At the PET-OMAD-S (machine-learned potential) level, Nb2PdPt3Ti6 (space group I4mm, #107) shows a formation enthalpy of -0.58 eV per atom.
According to revTPSS, ZnSnAsSb (space group R3m) (remark: doubtful: it includes the strain energy of another functional's geometry) has a formation enthalpy of -0.03 eV per atom.
At the PET-MAD-S 1.6 (machine-learned potential) level, GeSi5Ti2V (space group C2, #5) shows a formation enthalpy of -0.44 eV per atom.
At the DFT (PBEsol) level, Ba4P2S (space group Cmce, #64) shows a formation enthalpy of -1.19 eV per atom.
According to DFT-LDA, AlAuMg4 (space group I422, #97) has a formation enthalpy of -0.24 eV per atom.
At the OFR2 level, Hf5Zn (space group P-62m, #189) shows a formation enthalpy of 0.01 eV per atom.
According to r²SCAN+D3(BJ), Cd5OS4 (space group I-4m2) has a formation enthalpy of -0.89 eV per atom.
According to SOGGA, InGaAlBP4 (space group I-4) (remark: doubtful: it includes the strain energy of another functional's geometry) has a formation enthalpy of -0.23 eV per atom.
According to OFR2, CNNbTi (space group P21/m, #11) has a formation enthalpy of -1.28 eV per atom.
At the DFT-LDA level, BrCaI2K (space group P1, #1) (remark: doubtful: it includes the strain energy of another functional's geometry) shows a formation enthalpy of -1.97 eV per atom.
According to BEEF-vdW, Cd3S2Se (space group P63mc, #186) has a formation enthalpy of -0.66 eV per atom.
According to DFT (PBEsol), ordered In0.75Ga0.25P0.25Sb0.75 (space group Pm, #6) has a formation enthalpy of -0.07 eV per atom.
At the WC level, BaCdIn3 (space group I4mm) shows a formation enthalpy of -0.41 eV per atom.
According to r²SCAN+D4, Cs4Ag2PAs (space group Amm2) (remark: doubtful: it includes the strain energy of another functional's geometry) has a formation enthalpy of -0.42 eV per atom.
According to rVV10, VMoSSe3 (space group P3m1) has a formation enthalpy of -0.70 eV per atom.
At the DFT (PBEsol) level, Cd2Ga2O5 (space group R3m, #160) shows a formation enthalpy of -1.41 eV per atom.
At the PET-OMAD-S (machine-learned potential) level, HgInPSe (space group R3m, #160) shows a formation enthalpy of -0.22 eV per atom.
At the r2SCAN meta-GGA level, ordered MnCoHf0.5Zr0.5Si2 (space group C222, #21) shows a formation enthalpy of -0.53 eV per atom.
According to MACE-MPA-0+D3(BJ) (machine-learned potential), ordered Ba0.5Sr0.5YSe3 (space group Cm, #8) (remark: doubtful: it relaxed to a cell whose proportions differ from the given one's by over 8%) has a formation enthalpy of -1.74 eV per atom.
According to optB88-vdW, AgHfTi (space group P4/nmm, #129) has a formation enthalpy of -0.07 eV per atom.
According to HSE06 hybrid DFT, BiTeV (space group Pmn21, #31) (remark: not the ground state) has a formation enthalpy of -0.42 eV per atom.
At the LDA+SOC level, Cu2Ru (space group Cmcm, #63) (remark: doubtful: it includes the strain energy of another functional's geometry) shows a formation enthalpy of 0.30 eV per atom.
At the mBEEF level, ordered Hf2Nb2Al0.5In0.5 (space group Cmmm, #65) (remark: doubtful: it includes the strain energy of another functional's geometry) shows a formation enthalpy of -0.15 eV per atom.
At the MACE-MPA-0 (machine-learned potential) level, InIrPdSc (space group I-4m2, #119) shows a formation enthalpy of -0.72 eV per atom.